First-principles data

a Si dangling bond (backed by three C) near the interface of SiO2 on 4H-SiC(11-20) (0.8 Å into the 4H-SiC from interface 1, total charge 0, reaction: Si-H + H2O → Si-OH + H2) was studied in r2SCAN+rVV10 (remark: one path at one site in one model; the products have a lower arrangement; not checked against measurements), where its ΔE of the final state (reference: passivated site alone at q = 0 and free H2O) equals 0.75 eV.